Calculations on Cs2Se in Pnma with DFT-r2SCAN yield an effective mass of electrons of 0.32 m_e.
With DFT-PBE, we obtain for SrAu2GeS4 in I222, No. 23 an effective mass of electrons of 0.38 m_e.